Computed values

At the RPBE//rev-vdW-DF2 level, CH3I* → CH3* + I* on Ru(0001) shows an ETS − EIS, with the adsorbed reactant as initial state of 0.54 eV and an ETS relative to the gas-phase reactant of 0.08 eV. At the rev-vdW-DF2 level, dissociation of adsorbed N2H4 into 2 adsorbed NH2 on Mo(110) at a Cl precoverage of 8.9 nm⁻² (1.12 nm² cell) (remark: this method missed its lab check on clean surfaces' barriers; the layer rearranges into a higher form than its reference, and a lower one may exist) shows an ETS − EIS, with the adsorbed reactant as initial state of 0.73 eV, a transition-state energy relative to the separately adsorbed products of 2.46 eV and a change in transition-state energy from the clean surface, with both energies relative to the gas of 1.72 eV. At the rev-vdW-DF2 level, SiClI_ad → SiI_ad + Cl_ad on IrSi (011) (Si-terminated, axes b < a < c) (remark: this method missed its lab check) shows an ETS − EIS, with the adsorbed reactant as initial state of 0.46 eV. According to optB88-vdW//rev-vdW-DF2, NiCl2(a) → NiCl(a) + Cl(a) on NiAl(110)-Al/Ni (remark: the same calculation in rev-vdW-DF2 missed its lab check) has an ETS − EIS, with the adsorbed reactant as initial state of 0.23 eV and an ETS relative to the gas-phase reactant of -2.86 eV. At the RPBE//rev-vdW-DF2 level, CH2CH(a) → CH2(a) + CH(a) at the Si-terminated TaSi2(10-12) surface shows an ETS − EIS, with the adsorbed reactant as initial state of 0.83 eV. According to r2SCAN+rVV10//rev-vdW-DF2, AlCl2* → AlCl* + Cl* on the Al-terminated RuAl(100) surface (remark: the same calculation in rev-vdW-DF2 missed its lab check) has an ETS − EIS, with the adsorbed reactant as initial state of 0.72 eV. At the rev-vdW-DF2 level, the reaction SiN* → N* + Si* on Rh(111) (remark: this method missed its lab check) shows an ETS − EIS, with the adsorbed reactant as initial state of 0.29 eV. According to RPBE//rev-vdW-DF2, the reaction cyclo[CH2CH2CH2CH2CH2]* → cyclo[CH2CH2CH2CH2CH]* + H* on Al-terminated γ-TiAl(110) (remark: the reactant is unbound in this method, so this means little) has an ETS − EIS, with the adsorbed reactant as initial state of 1.74 eV.